| compound | symmetry | case | method | remark | surface energy γ [J/m²] |
|---|---|---|---|---|---|
| high-pressure orthorhombic FeP4(010) | - | 10.1 Å thick | PBEsol+U | doubtful: it includes the strain energy of another functional's geometry | 1.85 |
| Sr2InNbO6 | P21/c | (010) surface, 11.5 Å film | PBEsol | - | 1.18 |
| Au3 Pd3 Sc1(0001) | #148 | 9.3 Å thick | r2SCAN | - | 1.14 |
| Sr2Au2Al | Fdd2 | (100) surface, 8.1 Å film | HSE06 | doubtful: it includes the strain energy of another functional's geometry | 0.67 |
| Al3 Au1 Y4(110) | #123 | 5.0 Å thick | HSE06 | doubtful: it includes the strain energy of another functional's geometry | 1.11 |
| La1 Mg5 Sr4(110) | #123 | 8.6 Å thick | PET-MAD-S 1.6 (machine-learned potential) | - | 0.56 |
| B1 Hf2 N1(100) | #63 | 8.3 Å thick | r2SCAN | - | 2.82 |
| Ca2 Ni1(001) | #63 | 7.9 Å thick | LDA | doubtful: it includes the strain energy of another functional's geometry | 0.79 |
| imiterite (Ag2HgS2) | P21/c | (010) surface, 11.8 Å film | r2SCAN | - | 0.50 |
| N1 Zr2(001) | #141 | 7.1 Å thick | PBEsol | - | 1.91 |
| Ag4 Cu1 S2(0001) | #166 | 14.2 Å thick | LDA | doubtful: it includes the strain energy of another functional's geometry | 0.28 |
| Au1 Sc1 Sn1(10-10) | #186 | 7.8 Å thick | r²SCAN+D3(BJ)-ATM | - | 1.58 |